First-principles data

crystal; space group; system; functional; calculated band gap [eV]
W₂MoZrN₂; #38; -; HSE06; 0.00
K₂CsI₃; #164; using the RbK₂I₃ cell parameters; vdW-DF2; 3.54